We ran DFT-PBEsol on Al₂YLaO₆ [R32] (remark: doubtful) and found that its hole conductivity effective mass (directional harmonic mean) is 0.993 m₀.

We ran WC on TiMg₂SiO₆ [Cm] and found that its hole conductivity effective mass (directional harmonic mean) is 3.374 m₀ and its energy relative to the composition-weighted average of MgSiO₃ and MgTiO₃ in their C2/m forms is 27.76 meV atom⁻¹.

When Zn3STe2 [C222] is calculated with DFT-PBEsol, the hole conductivity effective mass (directional harmonic mean) is 0.225 m₀.

When a sheet of 3R-WS2 [R3m] (1 layer) is calculated with DFT (LDA), the hole conductivity effective mass (directional harmonic mean) is 0.664 m₀.